First-principles data

We ran DFT (r2SCAN) on K3EuSb2O6 (P-3m1) and found that its nearest neighbours (Sb–O) is 1.93 Å, its nearest neighbours (Eu–O) is 2.31 Å and its nearest neighbours (K–O) is 2.86 Å.
When EuMg<sub>2</sub>Al<sub>2</sub>N<sub>4</sub> (Cm) is calculated with DFT (r2SCAN), the magnetisation is 0.74 T.
We ran DFT (r2SCAN) on W2RhPt (Pmm2) and found that its electrons per atom (filled shells, W 5d) is 4.9, its band centre from the Fermi level (filled shells, W 5d) is -2.90 eV, its electrons per atom (filled shells, Rh 4d) is 8.2, its band centre from the Fermi level (filled shells, Rh 4d) is -3.22 eV, its electrons per atom (filled shells, Pt 5d) is 8.7 and its band centre from the Fermi level (filled shells, Pt 5d) is -4.72 eV.
When KGdP4O12 (C2/c) is calculated with DFT (r2SCAN), the distance to the next conduction band of its spin is 0.00 eV, the distance to the conduction bottom of the other spin is 1.16 eV, the hole mass is 7.8 m_e, the hole density of states mass is 8.9 m_e, the effective density of valence states at 300 K is 6.7e+20 per cm³ and the distance to the next valence band of its spin is 0.00 eV.